When FeSO$_{4}$F$_{2}$ (P4/n) is calculated with r²SCAN+U, the formation energy is -1.6 eV per atom.

When InCo$_{2}$Hf$_{2}$ (Cmmm) is calculated with DFT (r2SCAN), the density is 11.24 g/cm³, the energy above competing phases is 69 meV/atom, the cohesive energy is 5.21 eV/atom and the states at Fermi level is 0.48 per eV per atom.